{"compound": "film of Bi2S3(100) [Pnma] on PbI2(0001) [P63mc] [4H polytype]", "method": "r2SCAN+rVV10 with HSE06 band edges", "valence-band edge of the film above that of the substrate [eV]": 0.466, "conduction-band edge of the film above that of the substrate [eV]": -0.107}